Computed values

rhombohedral Sr2BiI (space group R-3m)
functional: PBEsol
mean atomic volume: 39 Å³/atom